Computed values

DFT-PBEsol predicts that NiCuTl2Cl6 (P-3m1) has a net spin moment of 0.10 Bohr magnetons per atom.

PBEsol+DMFT gives Al2PdRhFe2Ti2 (P-4m2) a largest local d moment surviving at long times in the paramagnet of 0.406 μ_B, a max. d-shell μ_inst of 1.716 μ_B and a quasiparticle mass renormalization of 1.503.

GLLB-SC predicts that ZnLiNaTe2 (P3m1) (ε_biax = -1.5% in the (0001) plane) has a reciprocal of the direction-averaged inverse hole effective mass of 0.454 m_e.

DFT-PBEsol predicts that NiMg2SrF8 (P2/m) (↑↑↓ spin order) has a maximum spin magnetic moment on a single atom of 1.653 μ_B and a ΔE with respect to the FM-start solution of -0.880 meV per Ni atom.

SevenNet-l3i5+D3(BJ) (machine-learned potential) predicts that C8H21NO4Se (P-1) has an average volume per atom of 8.2 Å³/atom.

Vashishta (force field) gives coesite (silica) (C2/c) (ε_biax = -0.8% in the (010) plane) an elastic strain energy of 0.507 meV atom⁻¹ and an average in-plane normal stress (+ tensile, − compressive) of -0.858 GPa.

DFT-PBEsol predicts that MoTa2W6Nb3 (Immm) (external pressure of 3 GPa) has an average volume per atom of 16.1 Å³/atom.

PET-OMat-S (machine-learned potential) predicts that Ga2Au3Sr (P6/mmm) has a VRH shear modulus G of 22.26 GPa, a polycrystalline Young's modulus (Hill) of 60.49 GPa, an elastic stiffness coefficient c11 of 88.08 GPa, an elastic stiffness coefficient c12 of 44.84 GPa, an elastic stiffness coefficient c13 of 69.28 GPa and an elastic stiffness coefficient c33 of 148.0 GPa.

DFT-PBEsol gives Rh2FeTi3 (P4/mmm) a formation energy per atom of -0.66 eV atom⁻¹.

DFT-HSE06 predicts that Hf3SbN (Pm-3m) has a theoretical energy gap of 0.00 eV.

DFT-HSE06 predicts that BaSF (C2/m) has a formation energy per atom of -2.82 eV atom⁻¹.

DFT (LDA) predicts that NbHfTe4 (P-3m1) (remark: doubtful: it includes the strain energy of another functional's geometry) has a formation energy per atom of -0.59 eV atom⁻¹.